{"formula": "Ta2MnFe3", "sg": "P63/mmc", "xc": "DFT (r2SCAN)", "G [GPa]": 103, "Young's modulus E [GPa]": 260}
{"formula": "intermetallic Zr₂Co₂In", "sg": "P4/mbm, tetragonal", "xc": "DFT (r2SCAN)", "G [GPa]": 61, "Young's modulus E [GPa]": 157}